DFT results

r2SCAN+D3(BJ)-ATM run on Au4 Pd1 Sc1 [C2/m], (010) facet, d_slab = 8.6 Å finished: surface formation energy = 1.43 J/m^2
r2SCAN run on Ca3 In4 Mg1 [P4/mmm], (110) facet, d_slab = 13.1 Å (remark: doubtful: the cell's symmetry or starting geometry may have kept it from a lower structure) finished: surface formation energy = 0.61 J/m^2
r2SCAN run on Zr2NiP2 [P63/mmc], (11-20) surface, 5.6 Å film finished: surface formation energy = 2.07 J/m^2
PET-OMat-S (machine-learned potential) run on LiBa2AlS4 [P21/m], (100) surface, 13.7 Å film finished: surface formation energy = 0.53 J/m^2
r2SCAN run on millerite (NiS) [R3m], (11-20) surface, 9.4 Å film finished: surface formation energy = 0.68 J/m^2
LDA run on Mo1 N3 Y1 [P21/m], (110) facet, d_slab = 8.9 Å (remark: doubtful: it includes the strain energy of another functional's geometry) finished: surface formation energy = 1.15 J/m^2
PET-OMat-S (machine-learned potential) run on Dy1 Se2 Tl1 [R-3m], (11-20) facet, d_slab = 4.1 Å finished: surface formation energy = 0.36 J/m^2
PET-MAD-S 1.6 (machine-learned potential) run on CaCu2Ge [P63/mmc], (10-10) surface, 3.6 Å film finished: surface formation energy = 1.33 J/m^2
PET-MAD-S 1.6 (machine-learned potential) run on C2 Ta1 W1 [P-6m2], (11-20) facet, d_slab = 4.4 Å finished: surface formation energy = 3.48 J/m^2
SevenNet-0 (machine-learned potential) run on HfPdZn2 [F-43m], (110) surface, 6.7 Å film finished: surface formation energy = 1.20 J/m^2
r2SCAN run on ordered Hf0.5Ti0.5NiSi [Pmn21], (100) facet, d_slab = 7.4 Å finished: surface formation energy = 2.66 J/m^2
MACE-MPA-0 (machine-learned potential) run on strontium pyrotantalate [C2/m], (110) facet, d_slab = 5.6 Å finished: surface formation energy = 0.63 J/m^2
rMS-RPBEl run on Ni2CuAl4 [R-3m], (11-20) surface, 10.1 Å film (remark: doubtful: it includes the strain energy of another functional's geometry) finished: surface formation energy = 1.54 J/m^2
LDA run on hcp cobalt [P63/mmc], (0001) facet, d_slab = 9.9 Å finished: surface formation energy = 2.79 J/m^2 [experiment: Co (β (HCP), P63/mmc): mean surface energy = 2.1 J/m²]
r2SCAN run on ordered ZnSe0.4Te0.6 [Imm2], (100) facet, d_slab = 8.3 Å finished: surface formation energy = 0.32 J/m^2
PBEsol run on Ag6Cu [R-3], (10-11) surface, 14.2 Å film finished: surface formation energy = 1.26 J/m^2
HSE06 run on Ca2 Pd1 Pt1 [Fm-3m], (110) facet, d_slab = 9.7 Å (remark: doubtful: it includes the strain energy of another functional's geometry) finished: surface formation energy = 0.78 J/m^2
HSE06 run on La2 Mg2 N1 Sb2 [I4/mmm], (100) facet, d_slab = 9.1 Å (remark: doubtful: it includes the strain energy of another functional's geometry) finished: surface formation energy = 0.94 J/m^2
r2SCAN run on Hf2AlC MAX phase [P63/mmc], (10-10) facet, d_slab = 8.4 Å finished: surface formation energy = 2.48 J/m^2
HISS run on hexagonal zirconium monoxide [P-62m], (10-10) facet, d_slab = 16.7 Å (remark: doubtful: it includes the strain energy of another functional's geometry) finished: surface formation energy = 2.71 J/m^2
SevenNet-l3i5 (machine-learned potential) run on Ba1 Ir2 [P4332], (001) facet, d_slab = 5.0 Å finished: surface formation energy = 1.33 J/m^2
r2SCAN run on TaNiGe [Pnma], (001) surface, 3.6 Å film finished: surface formation energy = 2.24 J/m^2
EAM (force field) run on Mo3 W4 [R3m], (11-20) facet, d_slab = 4.4 Å finished: surface formation energy = 2.38 J/m^2
PBEsol run on Al3 Co1 Ir1 Rh1 [P4mm], (110) facet, d_slab = 4.2 Å finished: surface formation energy = 2.38 J/m^2
PBEsol run on Ag2 Pd3 Sn1 [P2/m], (001) facet, d_slab = 13.9 Å finished: surface formation energy = 1.12 J/m^2
LDA run on Ni2 Pd1 Sn4 [C2/m], (001) facet, d_slab = 15.2 Å (remark: doubtful: it includes the strain energy of another functional's geometry) finished: surface formation energy = 1.32 J/m^2
HSE06 run on Co2 Cu1 Ni1 [I-4m2], (100) facet, d_slab = 3.5 Å (remark: doubtful: it includes the strain energy of another functional's geometry) finished: surface formation energy = 1.78 J/m^2
r2SCAN run on Al6 Cu3 Rh1 [P3m1], (11-20) facet, d_slab = 8.3 Å finished: surface formation energy = 1.42 J/m^2
r2SCAN+rVV10 run on Pt6Ni2Al [C2/m], (100) surface, 8.1 Å film (remark: doubtful: it includes the strain energy of another functional's geometry) finished: surface formation energy = 2.55 J/m^2
MACE-MPA-0 (machine-learned potential) run on In2 O5 Zn2 [R3m], (11-20) facet, d_slab = 6.9 Å finished: surface formation energy = 0.82 J/m^2
r2SCAN+D3(BJ)-ATM run on Li2 Mg1 O4 Ti1 [I-4m2], (100) facet, d_slab = 4.0 Å finished: surface formation energy = 0.90 J/m^2
PBEsol run on Br6 Cr1 Li1 Rb2 [P-3m1], (10-10) facet, d_slab = 12.6 Å finished: surface formation energy = 0.10 J/m^2